TaGa3 (I4/mmm) by PW91 -> calculated energy band gap 0.00 eV